crystal  space group  functional  remark  ΔE_mix vs. C2/m Sc5InN6 and C2/m Al5InN6 [meV per atom]
ScAl4InN6  C2/m  SCAN  doubtful: it includes the strain energy of another functional's geometry  35.77
Sc2Al3InN6  C2/m  PET-MAD-S 1.6 (machine-learned potential)  doubtful: the cell and its end members may not have kept one structure  141.5